η-Ti3NiAl2O was studied in r²SCAN, where its intensity reflection coefficient at 450 nm equals 44 %, its intensity reflection coefficient at 550 nm equals 48 %, its intensity reflection coefficient at 633 nm equals 53 % and its intensity reflection coefficient at 650 nm equals 54 %. KBiGeTe3 (P3m1) was studied in r2SCAN+rVV10, where its energy separation ΔE to the next valence band equals 0.23 eV. Within r2SCAN+U, CuZnGe2O6 (C2/c, no. 15) is found to have a copper 3d occupation number per atom of 9.2, a barycentre of the filled part of the Cu 3d band referenced to the valence band edge Ev of -3.27 eV, a zinc 3d occupation number per atom of 9.9, a barycentre of the filled part of the Zn 3d band referenced to the valence band edge Ev of -4.37 eV, a germanium 4s occupation number per atom of 0.5 and a barycentre of the filled part of the Ge 4s band referenced to the valence band edge Ev of -7.90 eV. Within r2SCAN+rVV10, RbNaMgTe2 (rubidium sodium magnesium telluride) (I-4m2, no. 119) is found to have a conduction-band density-of-states effective mass of 0.23 m_e, an effective density of states in the conduction band at 300 K of 2.8e+18 cm^-3, an energy of the next conduction band above the lowest one of 0.78 eV, an effective mass of a hole (m*h) of 0.91 m_e, a DOS effective mass m*_DOS (holes) of 2.6 m_e and a Nv at 300 K of 1.1e+20 cm^-3.